Formula & Symmetry & Functional & Reflectivity for light of wavelength 450 nm [%] & Reflectivity for light of wavelength 550 nm [%] & Reflectivity for light of wavelength 633 nm [%] & Reflectivity for light of wavelength 650 nm [%] \\
\hline
Al$_6$Co$_5$Li & Cmmm & DFT (r2SCAN) & 34 & 43 & 53 & 53 \\
Sr4MgIn & P4/mmm & DFT (r2SCAN) & 41 & 57 & 66 & 68 \\
Ca3Pd2Zn9 & Immm & DFT (r2SCAN) & 64 & 74 & 75 & 75 \\
InZnP & R-3m & DFT (r2SCAN) & 52 & 56 & 56 & 56 \\
ZnIr$_3$Sr$_2$Si$_4$ & P-4m2 & DFT (r2SCAN) & 48 & 51 & 68 & 69 \\
LaNi2B & P6222 & DFT (r2SCAN) & 57 & 57 & 59 & 60 \\
AlZn$_4$La$_2$Si$_3$ & P-4m2 & DFT (r2SCAN) & 55 & 56 & 56 & 56 \\
Ga$_3$Ni$_4$Mn & R-3m & DFT (r2SCAN) & 44 & 44 & 47 & 48 \\
In$_4$PtCa & Cmcm & DFT (r2SCAN) & 63 & 66 & 66 & 66 \\
Ti$_3$CO$_2$ & Fddd & DFT (r2SCAN) & 57 & 68 & 70 & 71 \\
AlPtZr & P-62m & DFT (r2SCAN) & 55 & 52 & 54 & 54 \\
LaCu2Al & P63/mmc & DFT (r2SCAN) & 48 & 58 & 64 & 66 \\
Zn$_7$AgSr$_2$ & P-4m2 & DFT (r2SCAN) & 71 & 74 & 78 & 78 \\
NiAs-type CrSb & - & DFT (r2SCAN) & 48 & 51 & 48 & 48 \\
GaPdLaN & P4/nmm & DFT (r2SCAN) & 27 & 28 & 29 & 31 \\
Pt$_2$La$_2$GeAs & P-6m2 & DFT (r2SCAN) & 36 & 31 & 49 & 48 \\
Zn$_2$Cu$_4$Sc$_3$ & C2/m & DFT (r2SCAN) & 45 & 55 & 67 & 68 \\
SnGaV$_4$ & P4/mmm & DFT (r2SCAN) & 56 & 54 & 54 & 55 \\
BiPr$_2$N & P4/nmm & r²SCAN+rVV10 & 39 & 39 & 37 & 37 \\
AuRhTi & Imm2 & DFT (r2SCAN) & 58 & 56 & 52 & 52 \\
WRh6Pt2 & C2/m & DFT (r2SCAN) & 71 & 74 & 75 & 75 \\
Ga$_4$ZnIr$_5$ & P4/mmm & DFT (r2SCAN) & 45 & 46 & 49 & 50 \\
Cu$_2$EuBaSb$_2$ & P-3m1 & r²SCAN+rVV10 & 41 & 50 & 49 & 48 \\
IrRu$_2$ & Cm & DFT (r2SCAN) & 72 & 69 & 66 & 66 \\
TiCuNaSeS$_2$ & Cmcm & DFT (r2SCAN) & 21 & 39 & 42 & 41 \\
CuGeP$_2$ & I-42d & DFT (r2SCAN) & 30 & 18 & 19 & 27 \\
Ir$_3$Zr$_2$Si & R-3m & DFT (r2SCAN) & 49 & 54 & 54 & 54 \\
Co$_9$VNb$_2$ & P4/mmm & DFT (r2SCAN) & 67 & 65 & 66 & 66 \\
Ga$_3$Ni$_2$Sr$_3$ & C2/m & DFT (r2SCAN) & 50 & 56 & 55 & 57 \\
Ba2Ag5Ga3 & P-4m2 & DFT (r2SCAN) & 62 & 66 & 71 & 71 \\
Ag$_2$PtMg$_4$ & R-3m & DFT (r2SCAN) & 68 & 72 & 72 & 72 \\
WNb$_3$ & Fm-3m & DFT (r2SCAN) & 55 & 56 & 57 & 58 \\